First-principles data

Q: What does DFT-LDA give for Sr2HfGeO6 [Fm-3m]?
A: The ΔH_f is -3.27 eV per atom.

Task: estimate the GGA-PBEsol result for Al3SbAs2 [Imm2].
Answer: cell volume per atom 24.8 Å3/atom